[DFT-HSE06] SnGe2Si3N8 [No. 9]: electron band mass = 0.36 m_e
[HISS] CoSeBr [No. 12]: electron band mass = 0.61 m_e
[GAM] NaAg3ZrSeS3 [R3m]: electron band mass = 0.36 m_e
[DFT-r2SCAN] LaAgOSe [No. 129]: electron band mass = 0.29 m_e
[rVV10] CdI2 [No. 166], 2D form, 3L: electron band mass = 0.53 m_e
[r2SCAN+D3(BJ)] BaSeAsPO8 [No. 8]: electron band mass = 0.87 m_e
[HISS] Mo2SSe2Te [No. 8], 2D form, 3L: electron band mass = 0.55 m_e
[HISS] Mg2Zn3S4Se [No. 44]: electron band mass = 0.22 m_e